[r²SCAN] Sc2Se2S (space group Immm), at 300 K: lattice thermal conductivity (a) = 12 W/(m K), lattice thermal conductivity (b) = 9.8 W/(m K), lattice thermal conductivity (c) = 5.2 W/(m K)
[r²SCAN] Sr2Sc2(B2O5)(BO3)2 (space group P-1): electronic permittivity = 3.17, ionic permittivity = 8.23, refractive index = 1.78, birefringence = 0.118, reflectance below the gap = 0.079, electronic polarisability = 22.1 Å³ per formula unit
[r²SCAN + SOC] BeO (space group P42/mnm), electrons: Seebeck coefficient at 600 K (doping 1e+18 per cm³) = -514 μV/K, Seebeck coefficient at 600 K (doping 1e+19 per cm³) = -318 μV/K, Seebeck coefficient at 600 K (doping 1e+20 per cm³) = -140 μV/K
[r²SCAN] Ca2NbN3 (space group C2/c): volume = 15 Å³ per atom
[r²SCAN + SOC] RbBrO3 (space group R3m), hole transport: highest power factor over relaxation time (300 K) = 7.2 ×10¹⁰ W/(m K² s), highest power factor over relaxation time (600 K) = 20 ×10¹⁰ W/(m K² s), highest power factor over relaxation time (900 K) = 28 ×10¹⁰ W/(m K² s)
[r²SCAN] SrSn2F6 (space group C2/c) (remark: has imaginary modes; without LO-TO splitting): highest zone-center phonon frequency = 444 cm⁻¹
[HSE06 + SOC] Bi2TeO6 (space group P21/c), electron carriers: Seebeck coefficient at 600 K (doping 1e+18 per cm³) = -755 μV/K, Seebeck coefficient at 600 K (doping 1e+19 per cm³) = -557 μV/K, Seebeck coefficient at 600 K (doping 1e+20 per cm³) = -358 μV/K, Seebeck coefficient at 600 K (doping 1e+21 per cm³) = -161 μV/K
[r²SCAN + SOC] RbBe2P3O10 (space group C2/c), electrons: highest power factor over relaxation time (300 K) = 3.1 ×10¹⁰ W/(m K² s), highest power factor over relaxation time (600 K) = 8.5 ×10¹⁰ W/(m K² s), highest power factor over relaxation time (900 K) = 16 ×10¹⁰ W/(m K² s)
[r²SCAN+rVV10] PtGeS3 (space group C2/m), T = 600 K: lattice thermal conductivity (a) = 0.78 W/(m K), lattice thermal conductivity (b) = 24 W/(m K), lattice thermal conductivity (c) = 0.95 W/(m K)
[r²SCAN] CaAg4Zn2 (space group I4/mmm): plasma energy = 6.1 eV, root mean square Fermi speed = 0.83 ×10⁶ m/s, states of both spins at Fermi level = 0.37 per eV per atom, electron phonon coupling lambda = 0.39, transport electron phonon coupling = 0.38, phonon energy below which half of the transport coupling lies = 11 meV
[r²SCAN] Mo2BC (space group Cmcm): formation energy = -0.3 eV per atom
[r²SCAN] MoRhP (space group Pnma): plasma energy = 2.4 eV, root mean square Fermi speed = 0.30 ×10⁶ m/s, states of both spins at Fermi level = 0.33 per eV per atom, electron phonon coupling lambda = 0.30, transport electron phonon coupling = 0.30, phonon energy below which half of the transport coupling lies = 21 meV
[HSE06 + SOC] La4NiO8 (space group Cmmm), hole transport: Seebeck coefficient at 600 K (doping 1e+18 per cm³) = 783 μV/K, Seebeck coefficient at 600 K (doping 1e+19 per cm³) = 585 μV/K, Seebeck coefficient at 600 K (doping 1e+20 per cm³) = 387 μV/K, Seebeck coefficient at 600 K (doping 1e+21 per cm³) = 191 μV/K
[r²SCAN] NaGaSiO4 (space group P63) (remark: signs depend on the cell's orientation): electrons' part of the Pockels coefficient (r33) = -0.17 pm/V, electrons' part of the Pockels coefficient (r13) = -0.01 pm/V, electrons' part of the Pockels coefficient (r41) = 0.00 pm/V, electrons' part of the Pockels coefficient (r51) = -0.01 pm/V
[r²SCAN] Mg2TiSiN4 (space group Pmn21), T = 600 K: cubic forces at classical thermal displacements percent of harmonic = 19, four phonon percent of heat carrying phonons scattering = 5, tunnelling percent of conductivity = 3
[HSE] RbNa7Co2O6 (space group C2/m): electronic permittivity = 2.96, refractive index = 1.72, birefringence = 0.050, reflectance below the gap = 0.070, electronic polarisability = 23.4 Å³ per formula unit